DFT results

r2SCAN with semicore states predicts that an O atom (bonded to 1 In, 1 Ga and 1 Zn at 1.87 to 2.09 Å) in a-InGaZnO4 (cooling rate 3 K/ps) (quenched sample no. 7, free of defects) (remark: such values missed their lab check; a learned potential made the glass) has a ¹⁷O C_Q of 4.38 MHz.